According to HSE06 hybrid DFT, ordered In₀.₂₅Ga₀.₂₅Al₀.₅P₀.₅Sb₀.₅ (P2, #3) has a V/N of 25.8 Å³/atom. According to r2SCAN meta-GGA, vanadium(IV) oxide(R) (biaxial ε∥ = +0.75%, (110) plane) has a strain component in the direction normal to (110) of -0.247 %. At the optB86b-vdW level, VWPd2 (Cmmm) shows a V/N of 14.5 Å³/atom. At the HSE06 hybrid DFT level, ordered RbIn₂I₀.₅Cl₀.₅Br₂ (Cmmm, #65) shows a theoretical VBM–CBM gap of 2.56 eV.